We ran DFT-r2SCAN on tetragonal As1 Fe2 Ni9 (P4/mmm, #123) (pressurized to 5 GPa) and found that its cell volume per atom is 10.8 A^3/atom.
We ran sX-LDA on rhombohedral Cu1 K5 P2 (R-3m, #166) and found that its calculated electronic band gap is 1.09 eV.
We ran LDA+SOC on orthorhombic iron distannide (FeSn2) (Fddd, #70) and found that its total magnetic moment per atom is 0.57 μ_B/atom.
When cubic Ca6 Cr1 O7 S1 (F-43m, #216) is calculated with DFT-PBEsol, the cell volume per atom is 14.8 A^3/atom.
We ran DFT (LDA) on Mg2Sn2Se3Te (Amm2) (remark: doubtful: it includes the strain energy of another functional's geometry) and found that its formation energy from the elements is -0.54 eV per atom.
We ran rVV10 on orthorhombic C4H6N2Te2Ge (Pmmn, #59) (remark: without LO-TO splitting) and found that its maximum zone-center phonon frequency (no LO-TO splitting) is 3074 cm-1.
We ran MACE-MPA-0 (machine-learned potential) on tetragonal ordered Ga0.2Al0.8P (I-4m2, #119) and found that its Voigt–Reuss–Hill shear modulus is 43.68 GPa, its VRH-averaged elastic modulus E is 113.2 GPa, its elastic tensor component C11 is 162.1 GPa, its elastic tensor component C12 is 40.42 GPa, its elastic tensor component C13 is 74.76 GPa and its elastic tensor component C33 is 128.7 GPa.
We ran MACE-MPA-0 (machine-learned potential) on KRuAlH6 (P312) (remark: without LO-TO splitting) and found that its maximum zone-center phonon frequency (no LO-TO splitting) is 1836 cm-1.
We ran MACE-MPA-0 (machine-learned potential) on orthorhombic Fe3 Mn1 Pd1 Pt5 (Pmm2, #25) (using the MnFe3PdNi5 cell parameters) and found that its Voigt–Reuss–Hill shear modulus is 200.1 GPa, its VRH-averaged elastic modulus E is 524.7 GPa, its Hill-averaged Poisson ratio is 0.311, its speed of sound (longitudinal, polycrystalline) is 6.338 km/s, its vt (polycrystal) is 3.318 km/s and its Debye temperature from elastic constants is 483.8 K.
When tetragonal As1 Ba4 Br1 Te2 (I4/mmm, #139) (using the Ba4SbTe2Br cell parameters) is calculated with PET-OMAD-S+D3(BJ) (machine-learned potential), the elastic tensor component C44 is 11.46 GPa, the Hill-averaged Poisson ratio is 0.240, the speed of sound (longitudinal, polycrystalline) is 3.172 km/s, the vt (polycrystal) is 1.856 km/s and the Debye temperature from elastic constants is 179.9 K.
When MnSn2 (P4/mmm) is calculated with DFT-r2SCAN (remark: not the ground state), the DOS near EF (about ±0.2 eV) is 0.504 states/eV per atom, the mean magnitude of the group velocity on the Fermi surface is 7.256 10⁵ m/s, the spin polarization P close to the Fermi level is -17.86 % and the largest single-site spin moment (m_max) is 3.859 Bohr magnetons. Measurements on MnSn2 (tetragonal, I4/mcm) find an ordered moment of 2.3 μB (for Mn, neutron diffraction).
We ran GW (G0W0 from PBE) on Ba2PbTiO6 (Fm-3m) and found that its calculated electronic band gap is 2.55 eV.
We ran MACE-MPA-0 (machine-learned potential) on rhombohedral In1 Sc2 Te1 (R-3m, #166) and found that its formation energy from the elements is -0.70 eV per atom.
When IrAsO4 (C2/c) is calculated with MACE-MPA-0 (machine-learned potential), the compression modulus is 105 GPa.
We ran DFT-PBEsol on chalcopyrite CuBSe2 (I-42d, #122) and found that its directional harmonic mean hole mass ⟨1/mh*⟩⁻¹ is 0.338 m0 and its median optical transition energy is 4.460 eV.
When monoclinic Co1 Fe10 Pd1 (C2/m, #12) (under uniaxial strain of -1% in the [010] direction) is calculated with PET-OMat-S (machine-learned potential), the strain energy Es is 0.507 meV per atom and the uniaxial stress σ (positive in tension) is -1.320 GPa.